First-principles data

Crystal  Space group  Method  Density [g/cm³]  Cohesive energy [eV/atom]  States at Fermi level [per eV per atom]
Zr3MoC4  C2/m  r²SCAN  7.08  7.37  0.35